First-principles data

Within optB88-vdW//rev-vdW-DF2, an adsorbed CH3 layer on Sc/Si-terminated ScSi(010) (lattice constants c < a < b) (slab cell with a surface area of 1.16 nm²) (remark: not checked against measurements) is found to have an average E_ads at 0.9 adsorbates/nm², negative for exothermic adsorption of -2.34 eV, an average E_ads at 3.4 adsorbates/nm², negative for exothermic adsorption of -2.37 eV, an average E_ads at 5.2 adsorbates/nm², negative for exothermic adsorption of -2.20 eV, an average E_ads at 6.9 adsorbates/nm², negative for exothermic adsorption of -2.10 eV, an average E_ads at 8.6 adsorbates/nm², negative for exothermic adsorption of -1.90 eV and an average E_ads at 13.8 adsorbates/nm², negative for exothermic adsorption of -1.18 eV.
Ga2O3 (C2/m) (monoclinic β-gallia structure with a > c > b and β = 104°, tensile loading in the [10-1] direction, all other stresses zero) was studied in DFT (PBEsol) (remark: not checked against measurements; in r2SCAN an instability sets in before the peak), where its critical engineering strain εc at peak tensile stress equals 10.6 %.
Within HSE06 on r²SCAN geometries, an O atom (bonded to 1 In, 2 Ga and 1 Zn; 2.70 Å from the defect) at interstitial H (charge -1; as H on metal; nearest metals Ga at 1.6 Å, Zn at 2.1 Å, Ga at 2.6 Å, Zn at 2.7 Å and Ga at 3.1 Å) in a-In–Ga–Zn–O with cation ratio In:Ga:Zn = 1:1:2 (remark: such values missed their lab check; a learned potential made the glass; usually not the lowest form at this charge) is found to have an oxygen-17 quadrupolar coupling C_Q of 2.28 MHz.
Cl adatom on fcc Rh(100), one per surface cell (cell cross-section parallel to the surface: 116 Å²) was studied in PBEsol + Boltzmann transport (remark: the same calculation in r2SCAN missed its lab check), where its diffuse scattering fraction 1 - p (0 for specular scattering) equals 0.532, its surface-scattering contribution to the resistivity–thickness product per surface, thick-film limit equals 3.57 μΩ cm nm, its diffuse-scattering cross-section of a single defect equals 17.5 Å² and its Δ(ρd) at 1 defect/nm², relative to the clean surface equals 1.17 μΩ cm nm.
Within transition-state theory on HSE06-D3(BJ)//r²SCAN+rVV10, the reaction SnCl4(g) + H* → SnCl3* + HCl(g) (exchange with a surface group; the two bonds swap partners) at a surface Si atom on H-Si(111) surface (A_cell = 1.15 nm²) (remark: not checked against measurements; other bonds change too) is found to have a log10 surface reaction rate constant (s⁻¹, from the adsorbed state, 800 °C) of 4.9 and a log10 surface reaction rate constant (s⁻¹, from the adsorbed state, 1000 °C) of 6.1.
Within DFT (r2SCAN), an O atom (bonded to 3 In and 1 Ga; 2.80 Å from the defect) at an O vacancy holding one H (charge +1; as H on metal; the missing O was bonded to 3 In and 1 Zn; nearest metals Zn at 2.0 Å, In at 2.0 Å, In at 2.7 Å, In at 3.1 Å and Ga at 3.3 Å) in amorphous InGaZnO4 (cooled at 3 K/ps) (remark: such values missed their lab check; a learned potential made the glass) is found to have an oxygen-17 quadrupolar coupling C_Q of -3.90 MHz and a quadrupolar asymmetry parameter ηQ of 0.10.
substitutional Cl at the O site in a-InGaZnO with In:Ga:Zn = 2:1:1 (where the host O atom was bonded to Ga at 1.86 and 1.88 Å, to Zn at 2.10 Å and to In at 2.14 Å) was studied in DFT (r2SCAN) (remark: a learned potential made the glass; not checked against measurements; one site in one model), where its ΔE_rxn of O vacancy filling (½Cl2 reference, charge 0 → +1, EF = EC, negative when favored) equals -1.74 eV and its ΔE_rxn of O vacancy filling (½Cl2 reference, charge +2 → +1, EF = EC, negative when favored) equals -1.49 eV.
Within optB88-vdW//r²SCAN+rVV10, the reaction Ru(dmbd)(CO)3 → Ru(dmbd)(CO)2* + CO* (Ru(dmbd)(CO)3 = tricarbonyl(2,3-dimethylbutadiene)ruthenium) at a full inhibitor layer of pyridine (bound by pyridine → pyridine*; 2.5 per nm²) on clean (0001) facet of Ru (in-plane cell area 1.57 nm²) (remark: not checked against measurements; other bonds change too; the inhibitors move aside, over an unknown barrier) is found to have an energy change of reaction from isolated reactants to adsorbed products of -2.48 eV.
WCl6 on clean anatase TiO2(101) (non-dissociative adsorption, θ = 0.86 nm⁻²) was studied in HSE06-D3//r²SCAN+rVV10 (remark: not checked against measurements; at best metastable, as a reacted form is lower in r2SCAN+rVV10), where its energy of adsorption, negative when adsorption is favorable equals -1.03 eV.
(dimethylamino)trimethylsilane adsorbed on hydroxylated m-ZrO2(-111) with 4.5 bridging OH/nm² (in-plane cell area 1.33 nm²) was studied in ωB97M-V//r²SCAN+rVV10 (remark: not checked against measurements; includes a rearrangement of the surface), where its adsorption energy of the intact molecule, negative when bound equals -1.22 eV.
Within scalar-relativistic r²SCAN, an isolated pair of neutral Cu and Cd atoms (lowest electronic state found, relative to the separate atoms) (remark: not checked against measurements) is found to have a V(r = 2.2 Å) of -0.506 eV and a V(r = 2.4 Å) of -0.787 eV.
A substitutional vanadium impurity at the W site in tungstenite (WS2) (P63/mmc) (best-case growth conditions for incorporation, μ_V = -3.09 eV and μ_W = -2.63 eV with the elemental standard states as zero) was studied in r²SCAN+rVV10 with HSE06 band edges (remark: not checked against measurements), where its formation energy (charge -1, Fermi level at VBM) equals 0.40 eV and its defect formation energy at mid-gap equals -0.39 eV.
Within ωB97M-V//r²SCAN+rVV10, the reaction AlBr2* + F* + HBr(g) → AlBr3* + HF(g) at a top Al atom (originally bonded to 2 O and 2 F) on F-covered amorphous Al2O3 (7.2 F atoms/nm²) (1.11 nm² slab cell) (remark: not checked against measurements; a state may be metastable; one patch of a glass that a learned potential made; the surface is metastable, as it has a lower form) is found to have a reaction energy ΔE for taking up the ligand of 1.50 eV.
the gas-phase reaction Sb(NMe2)3 → Sb(NMe2)2 + NMe2 was studied in a collision-limit estimate on PBE0-D3(BJ) (remark: not checked against measurements), where its upper-bound log10 k(p→∞) at 200 °C, with k in s⁻¹ equals -3.7, its upper-bound log10 k(p→∞) at 300 °C, with k in s⁻¹ equals 0.5 and its upper-bound log10 k(p→∞) at 400 °C, with k in s⁻¹ equals 3.4.
Within r²SCAN on r²SCAN+rVV10 geometries, a t-HfO2 (110) slab in vacuum (P42/nmc, 4 cation layers) (indices based on a 3.6 × 3.6 × 5.2 Å unit cell, F substituted for 2 O per 26 Å² on each face, 2 F per O removed) (remark: not checked against measurements; the film left that phase as it relaxed, and what it became depends on the search; the bare film was held to its symmetry) is found to have a surface reaction energy for HF on the bare film, per O swapped for 2 F with H2O eliminated (negative if downhill) of -3.266 eV.
Within rev-vdW-DF2//r²SCAN+rVV10, the reaction [C2H3O2]* + CoCp2 → C5H5* + [C2H3O2]Co(C5H5) (CoCp2 = bis(cyclopentadienyl)cobalt) at a full inhibitor layer of acetic acid (bound by AcOH + OH* → C2H3O2* + H2O; 0.7 per nm²) on methylated amorphous SiO2 (a model of SiOCH), with 2.8 Si-CH3 and 1.4 OH per nm² (1.45 nm² cell) (remark: not checked against measurements; a higher saddle may lie on the way; from a constrained structure, not a true saddle; its electronic state is in doubt; one patch of a glass that a learned potential made; the slab may have a lower form) is found to have a saddle-point energy relative to the isolated reactants of 2.42 eV and an activation barrier relative to the adsorbed state of 2.97 eV.
the gas-phase dissociative electron attachment e⁻ + Si(OH)2(OMe)2 → Si(OH)2(OMe) + OCH3⁻ was studied in CCSD(T)//ωB97X-D3(BJ) (remark: not checked against measurements), where its thermochemical threshold at 0 K equals 3.87 eV.
Within rev-vdW-DF2, a single C_Si defect 1.9 Å beneath the Si-terminated NbSi2(10-12) surface (off-site relaxation of C) (remark: this method missed its lab check on pure metals) is found to have a substitution energy E_subst with CH4 gas minus 2 H2 as the C source and solid Si as the Si sink of 3.14 eV and a ΔE_seg (this site minus the equivalent site at 4.1 Å depth) of -1.03 eV.
Ag on Ga's site in wurtzite GaN (P63mc) (net spin 2 μB at charge 0 and 1 μB at charge -1) was studied in DD-r²SCAN (remark: such values missed their lab check), where its vertical optical emission energy, conduction band to defect, charge 0 before capture equals 1.79 eV, its vertical excitation energy from the defect level to the CBM, initial charge state -1 equals 2.62 eV, its vertical PL energy, valence band hole captured by the defect at q = -1 equals 1.07 eV and its vertical photoionization energy for hole emission from charge state 0 equals 1.90 eV.
t-phase (P42/nmc) HfO2 with La and Sc dopants on 6.25% and 6.25% of the cation sites and compensating vacancies on 3.12% of the O sublattice (zero external stress, random alloy modelled by one Hf28La2Sc2O62 SQS) was studied in DFT (PBEsol) (remark: not checked against measurements; the tetragonal cell is distorted, and is tetragonal only on average), where its min(apc, bpc, cpc) equals 5.080 angstrom, its intermediate-length cell edge in the pseudocubic setting equals 5.088 angstrom and its length of the longest pseudocubic cell edge equals 5.155 angstrom.
Within PBEsol on r²SCAN geometries, Cd solute atom at an Al lattice site near the I1 SF on (0001) of AlN (P63mc) (charge state -1) (remark: not checked against measurements) is found to have a dopant segregation energy at the site closest to the fault plane, taken from the side of the polar fault with the lower dopant energy, negative values meaning segregation is favored of 0.100 eV and a dopant segregation energy at the most favorable site near the fault, taken from the side of the polar fault with the lower dopant energy, negative values meaning segregation is favored of -0.068 eV.
Within DFT (r2SCAN), bcc Mo Σ5 (210)[001] symmetrical tilt grain boundary with Mn impurity (solute on the Mo site 1.0 Å away from the interface plane, boundary area of 0.89 nm² per solute atom) (remark: this method missed its lab check) is found to have a segregation energy relative to a substitutional site in bulk Mo (negative = favorable segregation) of -0.20 eV.
Al on free-standing pristine graphene under +4% biaxial strain (tensile) was studied in HSE06+rVV10 on r²SCAN+rVV10 geometries (remark: not checked against measurements), where its ΔE‡ for passage through the sheet, relative to the landing site equals 7.48 eV.
The point defect Re_{Ga} in ZB GaAs (neutral charge state) was studied in DFT (r2SCAN), where its Re–As distance to the 4 nearest As neighbors equals 2.39 angstrom and its stretching force constant between rhenium and each of its 4 nearest arsenic atoms equals 11.0 eV/Å².
Hf0.5Zr0.5O2:Gd (Pca2₁, 6.25% cation-site substitution, 1.56% of O sites vacant for charge balance) ((111) film, -2% biaxial strain, Hf15Zr15Gd2O63 SQS cell, homogeneous polarization switching with polar and spacer layers interchanged) was studied in r²SCAN+rVV10 (remark: not checked against measurements), where its energy barrier for polarization reversal equals 45.2 meV per formula unit, its E_reversed − E_initial (dopants fixed in place) equals 20.6 meV per formula unit, its Ps along c (ΔP/2) equals 52.8 μC cm⁻² and its out-of-plane component of the spontaneous polarization (Ps) equals 31.5 μC cm⁻².
Within DFT (PBEsol), a Ruddlesden-Popper Sr4Ti3O10 supercell (2 f.u.) in which Ca replaces 4 of the Sr atoms (lowest arrangement found, stress-free, space group Aea2) (remark: not checked against measurements; the Ruddlesden-Popper cell can't hold tilts that may lower it) is found to have a lowest zone-centre optical mode frequency (34-atom cell, LO–TO splitting neglected) of 62 cm⁻¹ and a frequency of the highest zone-center optical mode (34 atoms per cell, no LO/TO splitting) of 807 cm⁻¹.
Hf0.5Zr0.5O2:Er (Pca2₁, 12.5% cation-site substitution, 3.12% of O sites vacant for charge balance) (zero external stress, random alloy modelled by one Hf14Zr14Er4O62 SQS) was studied in r²SCAN+rVV10, where its theoretical density equals 8.266 g/cm^3 and its effective IR-active phonon frequency equals 287 cm⁻¹.
Within LC-ωPBE-D3(BJ)/SMD//B3LYP-D4, the cleavage of the Si–H bond in the Si(GeH3)2(SiH3)–H cluster model of SiGe by OH⁻ in aqueous solution (associative pathway, 3 additional explicit waters, etchant concentration 1 mol/L) (remark: this method missed its lab check) is found to have a Gibbs free energy of association of the separated reactants into the reactant complex at 25 °C of 34.0 kJ/mol, an activation free energy from the separated reactants to the first transition state (Si–O bond formation) at 25 °C of 60.7 kJ/mol, a ΔG(INT1, adduct) at 25 °C relative to separated reactants of 44.0 kJ/mol, a Gibbs free energy of TS2 (Si–H bond cleavage) relative to the separated reactants at 25 °C of 88.4 kJ/mol, a G(INT2) − G(separated reactants) at 25 °C (bond broken, new group on the center) of 65.1 kJ/mol and a ΔG of the product complex vs. separated reactants (25 °C) of -50.0 kJ/mol.
Within r²SCAN+rVV10, HfO2 (polar orthorhombic, No. 29) doped with Gd and Nb on 3.12% and 3.12% of the cation sites respectively (zero stress, one Hf30GdNbO64 SQS supercell, coherent switching, oxygen moving across the cation planes, Pbcm pathway) (remark: this method missed its lab check; real films switch at far lower fields) is found to have a forward-switching intrinsic Ec, from the steepest gradient of the energy–polarization path of 18.0 MV/cm and a homogeneous-switching coercive field from the path's steepest slope, backward of 18.4 MV/cm.
Within ωB97X-D3(BJ), gaseous Hf(OMe)4(NHMe2)⁺ (doublet, in loosely held pieces, cation of: (dimethylamine)tetramethoxohafnium) (remark: DFT may falsely share the charge between the ion's pieces) is found to have a Hf-O distance (min.) of 1.906 angstrom and a r(Hf-N) of 3.643 angstrom.
layered hexagonal (held flat) ZnO with Mg on 33.3% of the cation sites (clamped to the wurtzite phase's (0001) plane at +3% biaxial strain, one quasi-random Zn32Mg16O48 cell) was studied in HSE06 on r²SCAN+rVV10 geometries (remark: not checked against measurements), where its valence band offset (this phase's VBM minus the wurtzite film's, aligned on the anions) equals 0.22 eV and its anion-aligned CBM shift from the wurtzite film equals 0.44 eV.
ZrO2 (polar orthorhombic, No. 29) doped with In and Ta on 6.25% and 6.25% of the cation sites respectively (zero stress, one Zr28In2Ta2O64 SQS supercell, coherent switching, oxygen moving across the cation planes, Pbcm pathway) was studied in DFT (r2SCAN) (remark: the same calculation in r2SCAN+rVV10 missed its lab check; real films switch at far lower fields), where its forward-switching intrinsic Ec, from the steepest gradient of the energy–polarization path equals 14.7 MV/cm and its homogeneous-switching coercive field from the path's steepest slope, backward equals 14.4 MV/cm.